Relaxed structures from a DFT study of Ge on As's site at the Ga core of the 90° Shockley partial in GaAs (F-43m)

They can include metastable forms and reference structures, such as a clean host or a free molecule. Learned potentials proposed many of the starting structures, and made any amorphous part.

The defect in the dipole's cell (As287Ga288Ge, charge -1), relaxed in r2SCAN:
576
Lattice="19.6274 -19.6999 0.0151 21.968 19.6999 -0.0305 0 0 16.0337" pbc="T T T"
As 20.431 -16.826 0.01
Ga 22.723 -15.996 0.011
As 15.681 -13.53 0.01
As 22.623 -13.538 0.008
Ga 18.004 -12.708 0.011
As 10.986 -10.257 0.025
As 17.971 -10.248 0.008
Ga 20.29 -9.432 0.006
As 20.325 -6.973 0.005
As 27.201 -6.991 -0.001
Ga 22.642 -6.151 0.002
Ga 29.504 -6.203 0.018
Ga 8.608 -6.108 0.009
Ga 15.704 -6.138 0.001
As 8.495 -3.656 0.018
As 22.765 -3.69 0
As 29.561 -3.744 0.011
Ga 3.812 -2.87 0.006
Ga 18.192 -2.869 0.002
Ga 25.084 -2.861 -0.008
As 18.536 -0.424 0
Ga 1.106 0.413 0.023
As 35.446 2.826 0.003
As 21.142 2.872 -0.004
Ga 16.637 3.746 -0.002
Ga 23.471 3.711 -0.007
Ga 37.759 3.712 -0.012
As 30.603 6.108 0.03
As 16.709 6.183 0.005
As 23.583 6.165 -0.003
Ga 19.001 6.989 -0.003
Ga 25.912 6.983 0.001
Ga 32.943 6.96 0.002
As 12.132 9.407 -0.014
As 19.022 9.436 0.002
As 25.95 9.442 -0.003
Ga 14.427 10.201 0.025
Ga 21.319 10.265 -0.007
Ga 28.277 10.272 0.007
As 21.281 12.72 -0.01
As 28.252 12.732 -0.011
Ga 16.686 13.462 -0.01
Ga 23.586 13.545 -0.015
As 23.47 16 -0.02
Ga 18.848 16.798 -0.021
As 3.442 -0.416 0.076
Ga 7.902 0.395 0.05
Ga 30.587 3.625 0.085
As 14.402 12.641 0.068
Ga 31.87 -3.016 0.214
Ga 13.886 0.61 0.264
As 32.427 -0.627 0.722
Ga 11.637 0.597 1.294
As 34.72 -0.617 1.742
As 12.243 -3.568 1.848
Ga 12.182 -6.049 1.942
As 28.791 -0.473 1.948
Ga 24.327 0.429 1.932
As 10.968 2.924 1.891
Ga 8.703 7.006 1.944
As 16.983 -16.816 2.011
Ga 19.289 -15.986 2.015
As 19.172 -13.533 2.012
As 26.044 -13.507 1.988
Ga 14.475 -12.742 2.017
Ga 21.478 -12.714 2.009
As 14.47 -10.261 2.01
As 21.441 -10.258 2.007
As 28.305 -10.261 1.988
Ga 30.614 -9.513 2
Ga 9.823 -9.384 2.029
Ga 16.804 -9.431 2.015
Ga 23.742 -9.433 2.006
As 30.604 -7.084 2.007
As 16.844 -6.964 2.019
As 23.77 -6.98 2.004
As 9.832 -6.896 2.015
Ga 19.179 -6.151 2.012
Ga 26.074 -6.174 2
As 5.028 -3.666 2.024
As 19.311 -3.691 2.017
As 26.167 -3.716 1.997
Ga 35.103 -3.036 2.007
Ga 21.645 -2.856 2.002
Ga 28.47 -2.931 2.012
Ga 14.682 -2.814 1.978
As 21.974 -0.408 1.984
Ga 17.497 0.408 2.03
Ga 39.271 0.43 1.972
As 4.238 2.869 1.998
As 17.715 2.867 2.003
As 24.638 2.876 1.987
Ga 34.158 3.575 2.009
Ga 20.017 3.698 2.003
Ga 27.009 3.676 1.997
Ga 6.493 3.751 1.959
Ga 13.209 3.812 1.967
As 27.09 6.144 2
As 34.104 6.073 1.996
As 13.268 6.233 2
As 20.127 6.154 2.002
Ga 15.571 6.979 2.009
Ga 22.435 6.99 2.002
Ga 29.439 6.952 2.04
As 15.579 9.416 2.025
As 22.473 9.447 2
As 29.466 9.437 2.013
Ga 17.869 10.238 2.007
Ga 24.789 10.276 2
As 17.83 12.686 2.006
As 24.764 12.736 1.994
Ga 20.116 13.522 1.995
Ga 27.087 13.574 1.996
As 20.001 15.976 1.984
Ga 22.283 16.814 1.98
As 21.954 19.272 1.986
Ga 32.889 -6.305 2.114
Ga 7.359 -2.8 2.06
As 15.209 -0.402 2.059
Ga 4.649 0.416 2.062
As 31.709 2.774 2.138
As 32.852 -3.873 2.238
As 7.032 -0.343 2.2
Ga 31.035 0.399 2.452
As 11.751 -0.364 3.631
Ga 11.196 -2.757 3.912
As 38.072 -0.431 3.913
Ga 27.647 0.409 3.903
Ga 35.693 0.414 3.88
Ga 9.858 3.793 3.921
As 9.845 6.227 3.94
As 20.44 -16.825 4.017
Ga 22.735 -15.998 4.02
As 15.679 -13.543 4.015
As 22.619 -13.545 4.014
Ga 18.002 -12.718 4.014
Ga 24.91 -12.723 4.006
As 10.985 -10.261 4.027
As 17.974 -10.259 4.013
As 24.865 -10.275 4.007
Ga 27.16 -9.48 3.997
Ga 13.308 -9.384 4.006
Ga 20.292 -9.439 4.011
As 20.33 -6.982 4.01
As 27.158 -7.045 4.005
As 13.327 -6.898 3.984
Ga 29.466 -6.335 4.011
Ga 22.642 -6.152 4.007
Ga 15.683 -6.109 4.021
Ga 8.682 -5.999 4.027
As 29.46 -3.919 4
As 36.232 -3.77 4.031
As 22.764 -3.697 4.003
As 15.781 -3.642 4.03
As 8.704 -3.493 4.03
Ga 3.789 -2.881 4.018
Ga 25.076 -2.873 3.998
Ga 18.161 -2.849 4.017
As 3.443 -0.424 4.017
As 25.349 -0.42 3.973
Ga 1.128 0.418 3.994
Ga 14.049 0.389 4.046
Ga 20.871 0.421 4.022
As 28.15 2.832 4.024
As 14.283 2.865 3.956
As 21.155 2.873 4.003
As 35.418 2.855 3.996
As 7.573 2.994 3.989
Ga 16.577 3.679 4.001
Ga 23.485 3.706 3.995
Ga 37.756 3.699 3.978
As 16.68 6.135 4.011
As 23.597 6.167 4
Ga 32.944 6.949 4.009
Ga 12.134 7.011 4.002
Ga 18.978 6.959 4.005
Ga 25.927 6.994 4.001
As 12.127 9.44 4.009
As 19.01 9.412 4.007
As 25.972 9.462 4.001
Ga 14.436 10.19 4.037
Ga 21.308 10.251 4.005
Ga 28.306 10.309 4.01
As 21.272 12.706 4
As 28.31 12.791 3.999
Ga 16.686 13.479 4.018
Ga 23.576 13.533 3.996
As 23.455 15.987 3.986
Ga 18.847 16.816 3.979
As 18.524 -0.406 4.074
Ga 30.571 3.617 4.133
As 30.598 6.102 4.073
As 14.42 12.62 4.078
Ga 31.669 -3.044 4.242
Ga 8.066 0.602 4.288
As 31.155 -0.639 4.769
Ga 10.305 0.589 5.334
As 28.852 -0.621 5.762
As 34.776 -0.481 5.928
Ga 39.249 0.418 5.927
As 10.938 2.917 5.904
As 16.96 -16.825 6.016
Ga 19.274 -15.997 6.02
As 19.162 -13.541 6.022
As 26.043 -13.504 6.024
Ga 14.512 -12.7 6.019
Ga 21.471 -12.723 6.019
As 21.432 -10.266 6.018
As 28.307 -10.262 6.001
As 14.488 -10.234 6.006
Ga 30.608 -9.487 6.029
Ga 9.823 -9.388 6.031
Ga 16.819 -9.422 6.015
Ga 23.733 -9.443 6.01
As 30.602 -7.056 6.038
As 16.858 -6.963 6.01
As 23.756 -6.993 6.013
As 9.832 -6.901 6.03
Ga 19.189 -6.15 6.013
Ga 26.06 -6.203 6.011
Ga 12.178 -6.05 6.009
As 26.128 -3.756 6.011
As 5.001 -3.696 6.016
As 19.321 -3.695 6.008
As 12.23 -3.564 6.008
Ga 28.426 -3.025 5.985
Ga 21.654 -2.863 6.008
Ga 35.077 -2.945 6.018
Ga 7.318 -2.819 6.013
As 21.99 -0.415 6.017
Ga 24.306 0.441 5.997
As 4.234 2.874 6.013
As 17.695 2.863 6.011
As 24.621 2.886 6.008
Ga 13.228 3.706 5.97
Ga 20.01 3.687 6.004
Ga 26.977 3.704 6.001
Ga 34.237 3.691 6.037
Ga 6.499 3.753 6.018
As 20.122 6.146 6.009
As 13.255 6.158 5.99
As 27.079 6.164 6.014
As 34.158 6.151 6.01
Ga 8.708 6.997 5.962
Ga 15.552 6.954 6.017
Ga 22.433 6.978 6.004
Ga 29.423 6.98 6.049
As 15.572 9.397 6.038
As 22.47 9.436 6.006
As 29.46 9.455 6.024
Ga 17.866 10.218 6.011
Ga 24.786 10.262 6.006
As 17.837 12.665 6.01
As 24.754 12.719 6
Ga 20.116 13.528 6.002
Ga 27.074 13.551 6.002
As 20.001 15.986 5.988
Ga 22.285 16.824 5.988
As 21.971 19.284 5.963
Ga 32.897 -6.293 6.092
Ga 14.639 -2.785 6.058
As 6.75 -0.406 6.095
Ga 4.471 0.408 6.056
Ga 17.321 0.416 6.071
As 32.865 -3.859 6.172
As 14.929 -0.333 6.197
As 31.909 2.826 6.152
Ga 32.55 0.444 6.459
As 10.195 -0.393 7.645
Ga 10.813 -2.786 7.925
As 25.507 -0.419 7.938
Ga 27.899 0.421 7.897
Ga 35.93 0.391 7.883
Ga 9.871 3.766 7.925
As 20.431 -16.826 8.026
Ga 22.723 -15.996 8.025
As 15.681 -13.531 8.027
As 22.623 -13.538 8.022
Ga 18.004 -12.708 8.028
Ga 24.906 -12.681 8.016
As 10.985 -10.256 8.036
As 17.971 -10.248 8.025
As 24.878 -10.236 8.016
Ga 13.316 -9.41 8.014
Ga 20.29 -9.432 8.022
Ga 27.182 -9.44 8.005
As 20.325 -6.973 8.023
As 27.201 -6.991 8.016
As 13.357 -6.94 7.993
Ga 22.642 -6.151 8.019
Ga 29.504 -6.202 8.035
Ga 8.607 -6.109 8.042
Ga 15.703 -6.137 8.017
As 36.226 -3.796 8.005
As 8.497 -3.656 8.028
As 15.837 -3.682 8.012
As 22.765 -3.69 8.017
As 29.561 -3.744 8.029
Ga 3.808 -2.871 8.037
Ga 18.191 -2.868 8.015
Ga 25.084 -2.861 8.01
As 18.536 -0.424 8.016
As 38.224 -0.437 7.966
Ga 1.105 0.413 8.036
Ga 20.853 0.422 7.999
As 35.446 2.826 8.021
As 7.628 2.879 7.997
As 21.142 2.872 8.012
As 28.186 2.86 7.983
As 14.358 2.995 8.007
Ga 16.638 3.747 8.016
Ga 23.471 3.711 8.01
Ga 37.759 3.712 8.005
As 30.603 6.109 8.048
As 9.84 6.202 7.961
As 16.709 6.183 8.022
As 23.583 6.165 8.014
Ga 12.137 6.975 7.992
Ga 19.002 6.99 8.014
Ga 25.912 6.983 8.019
Ga 32.943 6.961 8.014
As 12.132 9.407 8.003
As 19.022 9.437 8.019
As 25.95 9.442 8.016
Ga 14.428 10.201 8.042
Ga 21.319 10.265 8.011
Ga 28.277 10.272 8.031
As 21.28 12.719 8.007
As 28.252 12.733 8.016
Ga 16.686 13.462 8.007
Ga 23.585 13.545 8.006
As 23.467 15.999 7.991
Ga 18.848 16.798 7.997
As 3.441 -0.417 8.093
Ga 7.901 0.394 8.081
Ga 30.587 3.625 8.102
As 14.402 12.641 8.084
Ga 31.871 -3.016 8.232
Ga 13.881 0.612 8.289
As 32.428 -0.627 8.74
Ga 11.639 0.597 9.334
As 34.721 -0.616 9.759
As 12.246 -3.558 9.884
Ga 24.326 0.429 9.949
As 10.968 2.926 9.91
As 16.982 -16.816 10.028
Ga 19.289 -15.985 10.032
As 19.171 -13.532 10.029
As 26.044 -13.508 10.004
Ga 14.473 -12.739 10.033
Ga 21.477 -12.713 10.025
As 14.467 -10.259 10.027
As 21.44 -10.258 10.023
As 28.305 -10.26 10.005
Ga 30.614 -9.512 10.017
Ga 9.824 -9.38 10.041
Ga 16.801 -9.429 10.031
Ga 23.742 -9.433 10.023
As 30.605 -7.083 10.024
As 16.841 -6.962 10.037
As 23.77 -6.98 10.022
As 9.828 -6.904 10.042
Ga 19.176 -6.15 10.028
Ga 26.074 -6.174 10.017
Ga 12.169 -6.039 9.959
As 5.029 -3.66 10.035
As 19.307 -3.69 10.033
As 26.167 -3.716 10.014
Ga 35.104 -3.035 10.024
Ga 21.642 -2.857 10.018
Ga 28.47 -2.931 10.029
Ga 14.674 -2.813 9.992
As 28.79 -0.473 9.965
As 21.973 -0.408 10.001
Ga 17.497 0.408 10.046
Ga 39.274 0.43 9.988
As 4.233 2.877 10.015
As 17.716 2.867 10.02
As 24.637 2.875 10.004
Ga 34.157 3.578 10.025
Ga 6.492 3.748 9.978
Ga 20.017 3.698 10.019
Ga 27.008 3.675 10.014
Ga 13.21 3.813 9.985
As 27.089 6.143 10.017
As 34.103 6.076 10.012
As 13.269 6.234 10.017
As 20.127 6.153 10.019
Ga 8.703 7.006 9.961
Ga 15.572 6.981 10.026
Ga 22.434 6.989 10.019
As 15.58 9.417 10.041
As 22.472 9.446 10.017
As 29.466 9.437 10.033
Ga 17.869 10.239 10.024
Ga 24.787 10.277 10.019
As 17.831 12.687 10.023
As 24.764 12.735 10.013
Ga 20.116 13.523 10.013
Ga 27.087 13.58 10.03
As 20.004 15.977 10
Ga 22.286 16.815 9.998
As 21.957 19.273 10.002
Ga 32.889 -6.305 10.131
Ga 7.372 -2.808 10.118
As 15.212 -0.402 10.076
Ga 4.645 0.428 10.079
Ga 29.437 6.954 10.058
As 7.007 -0.344 10.21
As 31.709 2.775 10.155
As 32.853 -3.873 10.255
Ga 31.034 0.4 10.469
As 11.773 -0.375 11.652
Ga 11.11 -2.758 11.928
As 38.075 -0.43 11.931
Ga 27.646 0.409 11.92
Ga 35.694 0.416 11.897
Ga 9.856 3.792 11.94
As 20.439 -16.824 12.034
Ga 22.73 -15.991 12.037
As 15.677 -13.542 12.032
As 22.617 -13.541 12.03
Ga 18.001 -12.716 12.031
Ga 24.911 -12.723 12.023
As 10.982 -10.259 12.044
As 17.972 -10.257 12.03
As 24.865 -10.275 12.024
Ga 27.16 -9.48 12.014
Ga 13.303 -9.378 12.022
Ga 20.291 -9.439 12.028
As 20.328 -6.981 12.027
As 27.158 -7.045 12.022
As 13.32 -6.893 12
Ga 29.467 -6.335 12.027
Ga 22.64 -6.152 12.023
Ga 15.674 -6.105 12.037
Ga 8.686 -5.933 12.046
As 29.46 -3.919 12.017
As 36.235 -3.769 12.048
As 22.761 -3.696 12.019
As 15.776 -3.64 12.047
Ge 8.711 -3.47 12.047
Ga 3.798 -2.882 12.036
Ga 18.155 -2.85 12.034
Ga 25.074 -2.873 12.015
As 3.443 -0.421 12.035
As 25.348 -0.42 11.99
Ga 1.131 0.419 12.012
Ga 20.869 0.42 12.039
As 28.149 2.832 12.041
As 14.288 2.869 11.973
As 21.153 2.871 12.019
As 35.417 2.858 12.013
As 7.572 2.991 12.006
Ga 16.579 3.682 12.018
Ga 23.483 3.704 12.012
Ga 37.756 3.701 11.995
As 16.681 6.138 12.028
As 9.844 6.227 11.957
As 23.594 6.165 12.017
Ga 12.134 7.011 12.019
Ga 18.979 6.961 12.022
Ga 25.924 6.991 12.018
Ga 32.943 6.953 12.025
As 12.127 9.44 12.025
As 19.011 9.413 12.023
As 25.969 9.457 12.017
Ga 21.308 10.252 12.021
Ga 28.298 10.315 12.027
As 21.272 12.707 12.017
As 28.322 12.785 12.017
Ga 16.687 13.48 12.035
Ga 23.576 13.535 12.013
As 23.46 15.99 12.003
Ga 18.85 16.817 11.997
As 18.523 -0.407 12.091
Ga 14.052 0.395 12.063
Ga 30.57 3.618 12.149
As 30.598 6.103 12.09
Ga 14.436 10.19 12.054
As 14.421 12.621 12.095
Ga 31.669 -3.043 12.259
Ga 8.047 0.59 12.3
As 31.155 -0.638 12.786
Ga 10.299 0.582 13.323
As 28.852 -0.621 13.778
As 34.776 -0.48 13.944
Ga 39.252 0.419 13.945
As 10.937 2.91 13.919
As 16.96 -16.825 14.033
Ga 19.274 -15.997 14.037
As 19.161 -13.54 14.038
As 26.043 -13.505 14.041
Ga 14.51 -12.697 14.036
Ga 21.47 -12.722 14.037
As 21.431 -10.265 14.035
As 28.308 -10.262 14.018
As 14.485 -10.232 14.022
Ga 30.609 -9.487 14.046
Ga 16.816 -9.42 14.032
Ga 23.733 -9.443 14.026
As 16.854 -6.962 14.026
As 23.755 -6.993 14.029
As 9.828 -6.911 14.038
Ga 19.186 -6.15 14.03
Ga 26.059 -6.203 14.027
Ga 12.166 -6.041 14.027
As 26.127 -3.756 14.027
As 5.012 -3.687 14.038
As 19.318 -3.695 14.025
As 12.235 -3.557 14.006
Ga 28.425 -3.025 14.002
Ga 21.651 -2.863 14.026
Ga 35.077 -2.944 14.034
Ga 7.343 -2.816 13.982
As 21.988 -0.416 14.034
Ga 24.305 0.44 14.014
As 4.23 2.883 14.029
As 17.695 2.863 14.027
As 24.62 2.885 14.025
Ga 13.225 3.705 13.984
Ga 20.01 3.687 14.021
Ga 26.976 3.704 14.018
Ga 6.499 3.752 14.033
As 20.122 6.146 14.025
As 13.255 6.157 14.006
As 27.078 6.163 14.03
As 34.156 6.154 14.028
Ga 8.708 6.997 13.978
Ga 15.551 6.954 14.033
Ga 22.433 6.978 14.021
As 22.469 9.436 14.023
As 29.46 9.454 14.038
Ga 17.867 10.219 14.028
Ga 24.785 10.263 14.02
As 17.838 12.665 14.027
As 24.756 12.72 14.015
Ga 20.117 13.528 14.018
Ga 27.075 13.56 14.002
As 20.005 15.987 14.006
Ga 22.29 16.824 14.005
As 21.974 19.285 13.981
Ga 9.825 -9.385 14.054
As 30.602 -7.056 14.055
Ga 32.897 -6.293 14.109
Ga 14.631 -2.789 14.079
As 6.734 -0.403 14.119
Ga 4.47 0.421 14.073
Ga 17.322 0.416 14.088
Ga 34.237 3.693 14.055
Ga 29.422 6.982 14.066
As 15.573 9.397 14.055
As 32.866 -3.858 14.189
As 14.934 -0.336 14.212
As 31.909 2.826 14.169
Ga 32.55 0.445 14.476
As 10.192 -0.394 15.643
Ga 10.811 -2.788 15.915
Ga 27.899 0.421 15.914
Ga 35.93 0.391 15.9
Ga 9.873 3.765 15.937
Ga 24.906 -12.681 16.032
As 24.878 -10.236 16.032
Ga 13.316 -9.411 16.033
Ga 27.182 -9.44 16.021
As 13.357 -6.941 16.005
As 36.226 -3.796 16.021
As 15.838 -3.683 16.03
As 25.507 -0.419 15.955
As 38.224 -0.437 15.982
Ga 20.853 0.422 16.018
As 7.628 2.88 16.016
As 28.186 2.86 15.999
As 14.357 2.995 16.022
As 9.84 6.201 15.977
Ga 12.137 6.974 16.008
